Simulation summary

Compound; Space group; System; Method; Result
Pt4Ag3Sn; I4/mmm; -; SG4; near-Fermi-level density of states (DOS, window half-width ≈ 0.2 eV) 0.344 states/eV per atom
VFe5Al4; P4/mmm; -; LDA; "near-Fermi-level density of states (DOS, window half-width ≈ 0.2 eV) 0.822 states/eV per atom; spin polarization near the Fermi level -45.49 %; largest single-site spin moment (m_max) 0.618 μ_B; magnetocrystalline anisotropy K per atom (K > 0 for an easy axis) -0.002 meV atom⁻¹; magnetocrystalline anisotropy energy density (positive for an easy axis) -0.024 MJ/m³; orbital magnetic moment μL of the most magnetic species 0.021 μ_B"
U2Ta; I4/mmm; -; HSE; "near-Fermi-level density of states (DOS, window half-width ≈ 0.2 eV) 1.515 states/eV per atom; average Fermi velocity 3.078 10⁵ m/s"
Ru2NiCu5; C2/m, No. 12; at p = 10 GPa; GGA-PBEsol; near-Fermi-level density of states (DOS, window half-width ≈ 0.2 eV) 0.805 states/eV per atom
PdCuIn2; P-6m2; -; HISS; near-Fermi-level density of states (DOS, window half-width ≈ 0.2 eV) 0.323 states/eV per atom
TiTaRu3Al3; Pmm2, No. 25; -; HSE; near-Fermi-level density of states (DOS, window half-width ≈ 0.2 eV) 0.364 states/eV per atom
MnPt4Li3; Pmmm, No. 47; -; HSE; "near-Fermi-level density of states (DOS, window half-width ≈ 0.2 eV) 0.244 states/eV per atom; spin polarization near the Fermi level -4.64 %; largest single-site spin moment (m_max) 4.392 μ_B"
3R-niobium disulphide; -; at p = 2 GPa; GFN1-xTB (tight binding); "near-Fermi-level density of states (DOS, window half-width ≈ 0.2 eV) 1.343 states/eV per atom; average Fermi velocity 1.242 10⁵ m/s"
Ti2AlC MAX phase; P63/mmc; +4.5% biaxial strain in the (10-10) plane; optPBE-vdW; "near-Fermi-level density of states (DOS, window half-width ≈ 0.2 eV) 0.390 states/eV per atom; strain energy 50.22 meV atom⁻¹; mean in-plane normal stress in the tension-positive convention 11.62 GPa"
Sr2IrRhZn4; Amm2, No. 38; shear strain of +2.25% between the [001] and [100] directions; HSE; "near-Fermi-level density of states (DOS, window half-width ≈ 0.2 eV) 0.429 states/eV per atom; strain energy 0.504 meV atom⁻¹; shear stress τ 0.335 GPa"
Ag2IrBr6; R-3, No. 148; lattice parameters set to Ag2IrCl6 values; r2SCAN+D3(BJ); "near-Fermi-level density of states (DOS, window half-width ≈ 0.2 eV) 0.752 states/eV per atom; Hill shear modulus 15.95 GPa; Hill Young's modulus EH 44.27 GPa; stiffness matrix element C11 91.86 GPa; stiffness matrix element C12 60.62 GPa; stiffness matrix element C13 52.20 GPa"
Au2Ag3; R-3m, No. 166; -; LDA; near-Fermi-level density of states (DOS, window half-width ≈ 0.2 eV) 0.260 states/eV per atom